compound & system & functional & remark & result \\
\hline
OH-terminated α-cristobalite SiO$_2$(101) bearing 4.9 single Si–OH groups per square nanometer & O atom (in Cl3HMoO; bonded to H and Mo; accepting an H bond from O, donating an H bond to O) of the adsorbed product of the step O-MoCl4* + H2O → O-MoCl3(OH)* + HCl (earlier: MoCl5 binds at O-H and loses Cl as HCl), coverage 0.61 per nm² & r2SCAN+rVV10 & the product may have lower forms & bonded O–H distance 1.00 Å; bonded O–Mo distance 1.86 Å; accepted H-bond length (H···acceptor, O donor) 1.99 Å; H···O distance as donor D in D–H···O 1.64 Å; perpendicular height above the outermost heavy atom of the adsorbate-free substrate 1.4 Å \\
($\bar{1}$11)-oriented monoclinic HfO$_2$ after surface hydroxylation (2.3 × 10¹⁴ terminal and 2.3 × 10¹⁴ bridging OH groups/cm²) & surface O atom (bonded to H and 2 Hf; 0.3 Å below the adsorbate-free surface's top heavy atom) beside intact adsorbed SF6, coverage 0.76 per nm² & r2SCAN+rVV10 & - & bonded O–H distance 0.96 Å; length of the shortest oxygen–hafnium bond 2.19 Å; distance from O to its farthest bonded Hf neighbor 2.29 Å \\
clean Ge(100)-p(2×2) with buckled dimers & O atom (bonded to H and C, and to Ge of the surface) of intact adsorbed iPrOH, coverage 0.78 per nm² & r2SCAN+rVV10 & - & bonded O–H distance 0.97 Å; bonded O–C distance 1.48 Å; bond length between adsorbate O and surface Ge 2.12 Å; perpendicular height above the outermost heavy atom of the adsorbate-free substrate 1.3 Å \\
clean CoSi$_2$(111) surface with Si–Co–Si trilayer termination & O atom (bonded to H and C, and to Si of the surface) of intact adsorbed EtOH, coverage 0.91 per nm² & r2SCAN+rVV10 & - & bonded O–H distance 0.97 Å; bonded O–C distance 1.48 Å; bond length between adsorbate O and surface Si 1.88 Å; perpendicular height above the outermost heavy atom of the adsorbate-free substrate 1.8 Å \\
hydroxylated α-Al2O3(0001), with 15.3 bridging OH per nm² & surface O atom (bonded to H and 2 Al, and to Hf of the adsorbate; donating an H bond to N; level with the adsorbate-free surface's top heavy atom) beside the adsorbed product of the step O-H* + O-Hf(NEtMe)3* → (O)2Hf(NEtMe)2* + HNEtMe (earlier: Hf(NEtMe)4 binds at O-H and loses NEtMe as HNEtMe), coverage 0.73 per nm² & r2SCAN+rVV10 & the product may have lower forms & bonded O–H distance 0.98 Å; length of the shortest oxygen–aluminum bond 1.85 Å; distance from O to its farthest bonded Al neighbor 1.98 Å; distance from surface O to the bonded Hf atom of the adsorbate 2.29 Å; H···N distance as donor D in D–H···N 1.91 Å \\
amorphous InGaZnO$_4$ with 6.9 OH groups/nm² & surface O atom (bonded to H and 2 Zn, and to Si of the adsorbate; 1.7 Å below the adsorbate-free surface's top heavy atom) beside intact adsorbed SiCl4, coverage 0.86 per nm² & r2SCAN+rVV10 & one small patch, and a learned potential made the glass; the surface is metastable, as it has a lower form; at best metastable, as a reacted form is lower & bonded O–H distance 0.97 Å; length of the shortest oxygen–zinc bond 2.18 Å; distance from O to its farthest bonded Zn neighbor 2.19 Å; distance from surface O to the bonded Si atom of the adsorbate 1.77 Å \\
hydroxylated m-ZrO$_2$($\bar{1}$11) slab with 4.5 bridge-bonded OH per nm² of surface & O atom (in C7H12NOZr; bonded to H and Zr, and to Zr of the surface) of the adsorbed product of the step O-Zr(C5H5)(NMe2)2* + H2O → O-Zr(C5H5)(NMe2)(OH)* + HNMe2 (earlier: ZrCp(NMe2)3 binds at O-H and loses NMe2 as HNMe2), coverage 0.75 per nm² & r2SCAN+rVV10 & the product may have lower forms & bonded O–H distance 0.96 Å; bonded O–Zr distance 2.13 Å; bond length between adsorbate O and surface Zr 2.19 Å; perpendicular height above the outermost heavy atom of the adsorbate-free substrate 0.8 Å \\
CH$_3$–Si(111) with 100% coverage of the atop sites & O atom (in H2O, which has no bond to the surface; bonded to 2 H) of reacted H2O2 (split into H2O (with no bond to the surface) and O (on Si)), coverage 0.87 per nm² & r2SCAN+rVV10 & other products may be lower & bonded O–H distance 0.96 Å; perpendicular height above the outermost heavy atom of the adsorbate-free substrate 2.7 Å \\
bare Mo(110) & O atom (bonded to H and C, and to Mo of the surface) of intact adsorbed HCOOH, coverage 0.89 per nm² & r2SCAN+rVV10 & - & bonded O–H distance 0.97 Å; bonded O–C distance 1.46 Å; bond length between adsorbate O and surface Mo 2.23 Å; perpendicular height above the outermost heavy atom of the adsorbate-free substrate 2.2 Å \\
pristine Ru(0001) & O atom (bonded to H and Si, and to Ru of the surface) of intact adsorbed SiMe3(OH), coverage 0.99 per nm² & r2SCAN+rVV10 & - & bonded O–H distance 0.97 Å; bonded O–Si distance 1.70 Å; bond length between adsorbate O and surface Ru 2.22 Å; perpendicular height above the outermost heavy atom of the adsorbate-free substrate 2.2 Å \\
ZnO(0001) (wurtzite, hydroxylated, 5.6 bridging OH/nm²) & surface O atom (bonded to H and Zn, and to Ga of the adsorbate; donating an H bond to O; 0.4 Å above the adsorbate-free surface's top heavy atom) beside the adsorbed product of the step O-H* + GaMe3 → O-GaMe2* + CH4, coverage 0.92 per nm² & r2SCAN+rVV10 & the slab has an unscreened polarization field; the product may have lower forms & bonded O–H distance 0.97 Å; bonded O–Zn distance 1.99 Å; distance from surface O to the bonded Ga atom of the adsorbate 1.98 Å; H···O distance as donor D in D–H···O 2.19 Å \\